Computed values

HSE06+D3 gives Pb2CdI6 (lead cadmium iodide) (P-31m, No. 162) (under biaxial strain of -2.25% in the (0001) plane) an average volume per atom of 41.1 A^3/atom.

GFN1-xTB (tight binding) gives Pb3ZnTe4 (lead zinc telluride) (C2/m, No. 12) a K0 of 72 GPa.

DFT-PBEsol predicts that the Ca-Al compound Ca3Al (Pm-3m, No. 221) has a Poisson's ratio (Voigt–Reuss–Hill average) of 0.308, a C13 of 24.70 GPa and a C33 of 30.51 GPa.

DFT-PBEsol gives SrGaB2S5O (P1) an average DOS within approximately ±0.4 eV of the Fermi level of 0.185 states/eV per atom, a Voigt–Reuss–Hill shear modulus of 19.50 GPa, an isotropic Young's modulus in the Voigt–Reuss–Hill (VRH) scheme of 51.60 GPa, a largest normal-mode wavenumber at the simulation cell's Brillouin-zone center of 1251 cm-1, a Poisson's ratio (Voigt–Reuss–Hill average) of 0.323 and a polycrystalline longitudinal elastic wave velocity vl of 4.843 km s⁻¹.

hybrid DFT (HSE06) gives ordered In0.25Al0.75P0.5Sb0.5 (P-4m2, No. 115) (lattice parameters set to InGa3P2Sb2 values) (remark: without LO-TO splitting) a maximum zone-center phonon frequency (no LO-TO splitting) of 398 cm-1.

GAM gives BaSrZnF6 (barium strontium zinc fluoride) (Imm2, No. 44) a hole effective mass (harmonic mean over directions) of 4.534 m₀.

PET-MAD-S 1.6 (machine-learned potential) predicts that the Cd-Zr-Zn compound CdZrZn2 (P4/mmm, No. 123) (remark: doubtful: it relaxed to a cell whose proportions differ from the given one's by over 8%) has a C44 of 58.23 GPa, a Poisson's ratio (Voigt–Reuss–Hill average) of 0.344, a polycrystalline longitudinal elastic wave velocity vl of 4.051 km s⁻¹, a speed of sound (shear waves, polycrystal) of 1.977 km s⁻¹ and an elastic Debye temperature θD of 252.3 K.

DFT (r2SCAN) gives SrAu5 (F-43m) an orientationally averaged unscreened plasma frequency of 4.356 eV and a ⟨ρλ⟩ (orientational average) of 20.99 10⁻¹⁶ Ω m².

PET-OMAD-S (machine-learned potential) predicts that CsK2Bi (Fm-3m) has a min. optical phonon freq. at Γ (imag. as negative) of 43.38 cm-1.

DFT (LDA) gives Lu2C3N6 (C2/m, No. 12) a theoretical minimum direct energy gap of 2.547 eV.

hybrid DFT (HSE06) predicts that Mg2Ti2Pd (I4/mmm) has a theoretical bandgap energy of 0.00 eV.

hybrid DFT (HSE06) predicts that Li4AgAu3S4 (C2/m) has a theoretical minimum direct energy gap of 2.239 eV.

DD-r2SCANH predicts that Ga3B4P7 (I-4m2, No. 119) (at 1.5 GPa) has a theoretical minimum direct energy gap of 1.100 eV.

rev-vdW-DF2 predicts that TaMo2N (tantalum molybdenum nitride) (C2/m, No. 12) (remark: without LO-TO splitting) has a maximum zone-center phonon frequency (no LO-TO splitting) of 653 cm-1.

hybrid DFT (HSE06) predicts that Ta2GeP (Pc, No. 7) has an E_f of -0.57 eV atom⁻¹.

hybrid DFT (HSE06) gives ordered PbS0.25Se0.75 (P4/mmm, No. 123) a theoretical minimum direct energy gap of 0.742 eV.

DFT-PBEsol gives Li2AlCoO4 (lithium aluminum cobalt oxide) (P2/m, No. 10) (remark: without LO-TO splitting) a maximum zone-center phonon frequency (no LO-TO splitting) of 651 cm-1.

DFT (r2SCAN) predicts that Mn3Co4Ge2 (manganese cobalt germanide) (P-3m1, No. 164) has a speed of sound (shear waves, polycrystal) of 3.113 km s⁻¹ and an elastic Debye temperature θD of 449.9 K.

hybrid DFT (HSE06) gives the Ca-Hf-Ir-Al compound CaHfIrAl (F-43m, No. 216) a calculated density of 10.22 g/cm³, an average nearest-neighbour interatomic distance of 2.848 Å, a lattice constant a of 6.577 Å and a mean distance d_avg of the 8 nearest atoms from the Ca site of 2.848 Å.

DFT-PBEsol gives MgAuZn2Se4 (magnesium gold zinc selenide) (I-42m, No. 121) (remark: without LO-TO splitting) a maximum zone-center phonon frequency (no LO-TO splitting) of 286 cm-1.

DFT (r2SCAN) gives CsInTe2 (cesium indium telluride) (I-4m2, No. 119) (remark: without LO-TO splitting) a maximum zone-center phonon frequency (no LO-TO splitting) of 181 cm-1.

DFT (LDA) gives InGaAsSb (P3m1) an average volume per atom of 27.8 A^3/atom.

hybrid DFT (HSE06) gives the Ti-Au-Zn compound TiAuZn2 (F-43m, No. 216) (lattice parameters set to TiPdZn2 values) a theoretical bandgap energy of 0.00 eV.

DFT (r2SCAN) predicts that LaNiZnSi (R3m) (on the lattice of LaNiZnAl) has an average DOS within approximately ±0.2 eV of the Fermi level of 0.668 states/eV per atom, an average vF of 3.773 10⁵ m/s, an orientationally averaged unscreened plasma frequency of 3.998 eV, a ħω_p,ab of 4.214 eV, an intraband plasma frequency ωp (E ∥ c) of 3.526 eV and a ⟨ρλ⟩ (orientational average) of 14.28 10⁻¹⁶ Ω m².